* monoclinic In31MoTe16S32 (#8): r2SCAN+rVV10 density ρ 4.54 g cm⁻³, E_compound − E_competing phases 71 meV atom⁻¹, E_coh per atom 3.42 eV/atom
* monoclinic CsSb3O8 (#15): DFT (r2SCAN) density ρ 4.62 g cm⁻³, E_compound − E_competing phases 84 meV atom⁻¹, E_coh per atom 4.11 eV/atom
* monoclinic GdAg3Br6 (#5): r2SCAN+rVV10 density ρ 5.69 g cm⁻³, E_compound − E_competing phases 23 meV atom⁻¹, E_coh per atom 3.34 eV/atom
* orthorhombic bismuth vanadium tetraoxide (BiVO4) (#60): DFT (r2SCAN) density ρ 6.74 g cm⁻³, E_compound − E_competing phases 8 meV atom⁻¹, E_coh per atom 5.16 eV/atom [experimental value: density 6.57 g/cm³ (pucherite, calculated from X-ray cell)]
* tetragonal Zr2Nb2Rh (#139): DFT (r2SCAN) density ρ 8.38 g cm⁻³, E_compound − E_competing phases -9 meV atom⁻¹, E_coh per atom 6.28 eV/atom, electronic density of states at the Fermi level N(EF) 0.97 per eV per atom
* monoclinic Co7Pt3 (#12): r2SCAN+rVV10 density ρ 13.47 g cm⁻³, E_compound − E_competing phases 44 meV atom⁻¹, E_coh per atom 5.41 eV/atom, electronic density of states at the Fermi level N(EF) 0.70 per eV per atom
* LaNiCuSi2 (I-4m2): DFT (r2SCAN) density ρ 6.35 g cm⁻³, E_compound − E_competing phases 15 meV atom⁻¹, E_coh per atom 5.05 eV/atom, electronic density of states at the Fermi level N(EF) 0.42 per eV per atom
* orthorhombic ZrPtGe (#62): DFT (r2SCAN) density ρ 11.60 g cm⁻³, E_compound − E_competing phases 58 meV atom⁻¹, E_coh per atom 6.15 eV/atom, electronic density of states at the Fermi level N(EF) 0.07 per eV per atom
* LiZnPS4 (I-4): DFT (r2SCAN) density ρ 2.57 g cm⁻³, E_compound − E_competing phases -11 meV atom⁻¹, E_coh per atom 3.40 eV/atom
* tetragonal ZrGa3 (#139): DFT (r2SCAN) density ρ 7.25 g cm⁻³, E_compound − E_competing phases 12 meV atom⁻¹, E_coh per atom 4.06 eV/atom, electronic density of states at the Fermi level N(EF) 0.26 per eV per atom
* tetragonal TiTaAl6 (#123): DFT (r2SCAN) density ρ 5.18 g cm⁻³, E_compound − E_competing phases 2 meV atom⁻¹, E_coh per atom 4.68 eV/atom, electronic density of states at the Fermi level N(EF) 0.25 per eV per atom
* pabstite (BaSnSi3O9): DFT (LDA) density ρ 4.24 g cm⁻³, E_compound − E_competing phases -8 meV atom⁻¹